DFT results

* ScAl2N3 (P3m1), pressure: 12 GPa: HSE06 theoretical minimum direct energy gap 4.313 eV
* Li2TlAsI6 (R-3), -1% uniaxial strain along [0001]: DD-r2SCANH theoretical minimum direct energy gap 2.979 eV
* HfTi2S2Se4 (P3m1), on the lattice of HfSn2S2Se4: HISS theoretical minimum direct energy gap 1.148 eV
* LaPbO2Cl (I4mm): MVS theoretical minimum direct energy gap 4.042 eV
* La2Hf2O7 (C2/m): SCAN theoretical minimum direct energy gap 4.674 eV
* Na2GeBr2Cl2 (Cmmm): AM05 theoretical minimum direct energy gap 3.043 eV
* ordered Hg0.2Zn0.8S (I-4): HSE06 theoretical minimum direct energy gap 2.575 eV
* K2Li2SnTe4 (Fmm2), +1.2% isotropic strain within the (001) plane: HSE06 theoretical minimum direct energy gap 2.007 eV
* Na3BiS4 (I-42m), with the lattice vectors of Ag3BiS4: HSE06 theoretical minimum direct energy gap 2.567 eV
* ZrHf2SSe5 (P3m1), pressure: 0.5 GPa: HSE06 theoretical minimum direct energy gap 1.730 eV
* SnFBr (C2/m), pressure: 8 GPa: vdW-DF theoretical minimum direct energy gap 2.212 eV
* Cu3N (Pm-3m), +0.75% isotropic strain within the (001) plane: PBEsol+D3(BJ) theoretical minimum direct energy gap 0.606 eV; vs experimental value: Cu3N (Pm-3m): smallest direct gap = 2.22 eV (film, deposited at N2 flow ratio 0.7, 5.0 Pa, Tauc plot)